1. cyclo[CH₂CH₂CH₂CH₂CH₂CH₂]* + * → cyclo[CH₂CH₂CH₂CH₂CH₂CH]* + H* over Ru(101̄1): RPBE//rev-vdW-DF2 apparent activation energy relative to the gas-phase reactant 1.07 eV
2. dissociation of adsorbed O₂ into 2 O adatoms on Ir(111) at an acetylacetonate coverage of 3.1 nm⁻², 1.61 nm² cell, acac: acetylacetonate: optB88-vdW//rev-vdW-DF2 (remark: the same calculation in rev-vdW-DF2 missed its lab check on clean surfaces' barriers; the layer has a lower arrangement that the search missed; the barrier may be far too high, as the path may not begin at the reactant's lowest pose; counts from the reactant's rearranged layer; the top may be too high, as its layer is in a higher form than the reactant's; the search may have missed a lower arrangement of the layer; any barrier to entering the layer is left out) apparent activation energy relative to the gas-phase reactant -1.22 eV
3. N₂H₄* → 2 NH₂* on Cl-precovered Rh(111) (4.0 Cl/nm²), slab area 1.01 × 10⁻¹⁴ cm² per cell: r²SCAN+rVV10//rev-vdW-DF2 (remark: the same calculation in rev-vdW-DF2 missed its lab check on clean surfaces' barriers; any barrier to entering the layer is left out; the slab's lower magnetic state isn't used) apparent activation energy relative to the gas-phase reactant -1.29 eV
4. reaction Mo(C6H6)2* → Mo(cyclo[CCHCHCHCHCH])(C6H6)* + H* on Mo(110) precovered with 4.6 NH per nm², slab area 1.75 × 10⁻¹⁴ cm² per cell: rev-vdW-DF2 (remark: this method missed its lab check on clean surfaces' barriers; any barrier to entering the layer is left out) apparent activation energy relative to the gas-phase reactant -0.57 eV
5. *AlH(CH₃)₂ decomposition to *AlH(CH₃) + *CH₃ over the Al-terminated (001) facet of θ-phase CuAl₂ with CH₃ preadsorbed at 6.8 nm⁻², slab area 1.46 × 10⁻¹⁴ cm² per cell: r²SCAN+rVV10//rev-vdW-DF2 (remark: the same calculation in rev-vdW-DF2 missed its lab check on clean surfaces' barriers; the saddle has no imaginary mode on a rigid slab; the surface itself rearranges; the layer rearranges into a higher form than its reference, and a lower one may exist) apparent activation energy relative to the gas-phase reactant -0.76 eV, transition-state energy relative to that on the clean surface, both referenced to the gas phase 0.85 eV
6. elementary reaction TiBr₄* → TiBr₃* + Br* on the Si-terminated (111) surface of C54-phase TiSi₂ at a preadsorbed Ti coverage of 17.6 nm⁻², slab area 1.36 × 10⁻¹⁴ cm² per cell: r²SCAN+rVV10//rev-vdW-DF2 (remark: the same calculation in rev-vdW-DF2 missed its lab check on clean surfaces' barriers; may include the slab's own magnetism) apparent activation energy relative to the gas-phase reactant -6.13 eV
7. elementary step AlH₂Cl* → AlH₂* + Cl* at the Al/Ir-terminated (110) surface of IrAl: rev-vdW-DF2 (remark: this method missed its lab check) apparent activation energy relative to the gas-phase reactant -2.76 eV
8. CH₃CH₂CH₃(a) → CH₃CHCH₃(a) + H(a) on the Si-terminated (112) face of the tetragonal polymorph of WSi₂: RPBE//rev-vdW-DF2 apparent activation energy relative to the gas-phase reactant 1.79 eV
9. the reaction Ni(CH2CHCH2)(Cp)* → Ni(cyclo[CCHCHCHCH])(CH2CHCH2)* + H* on Al/Ni-terminated NiAl(110) precovered with 2.1 CH2CHCH2 per nm², 0.94 nm² cell: RPBE//rev-vdW-DF2 apparent activation energy relative to the gas-phase reactant 1.86 eV, transition-state energy relative to that on the clean surface, both referenced to the gas phase 0.36 eV
10. decomposition of H₂O* to OH* + H* over silicon-terminated CoSi₂(111) with preadsorbed oxygen (10.8 atoms/nm²), slab area 1.12 × 10⁻¹⁴ cm² per cell: RPBE//rev-vdW-DF2 (remark: the layer has a lower arrangement that the search missed; the barrier may be too high, as the path starts above the reactants' lowest state; the surface itself rearranges; counts from the reactant's rearranged layer; the top may be too high, as its layer is in a higher form than the reactant's; may include a further rebuilding of the surface) apparent activation energy relative to the gas-phase reactant 1.35 eV, transition-state energy relative to that on the clean surface, both referenced to the gas phase 0.90 eV
11. chlorine abstraction from adsorbed Al(CH₃CH(CH₂)CH₃)2Cl by the aluminum/rhodium-terminated (110) face of RhAl to leave Al(CH₃CH(CH₂)CH₃)2 and Cl on the surface: r²SCAN+rVV10//rev-vdW-DF2 (remark: the same calculation in rev-vdW-DF2 missed its lab check) apparent activation energy relative to the gas-phase reactant -2.15 eV
12. surface reaction cyclo[CH₂CH₂CH₂CH₂CHCH]* → cyclo[CH₂CH₂CH₂CHCHCH]* + H* over the Al-terminated (110) plane of Al₃Ti: RPBE//rev-vdW-DF2 apparent activation energy relative to the gas-phase reactant 1.55 eV
13. reaction Ni(CH2CHCH2)(Cp)* → Ni(cyclo[CCHCHCHCH])(CH2CHCH2)* + H* on Ni(111): RPBE//rev-vdW-DF2 apparent activation energy relative to the gas-phase reactant 0.96 eV
14. elementary step SiCl₃CH₂CHCH₂* → SiCl₂CH₂CHCH₂* + Cl* at the Co/Si-terminated (100) surface of CoSi: rev-vdW-DF2 (remark: this method missed its lab check; DFT didn't follow the whole path) apparent activation energy relative to the gas-phase reactant -1.38 eV
15. reaction TaCp(CO)4* → TaCp(CO)3* + CO* on Al-terminated Al3Ta(110) precovered with 17.2 Al per nm², slab area 1.86 × 10⁻¹⁴ cm² per cell: RPBE//rev-vdW-DF2 apparent activation energy relative to the gas-phase reactant 1.79 eV, transition-state energy relative to that on the clean surface, both referenced to the gas phase 0.42 eV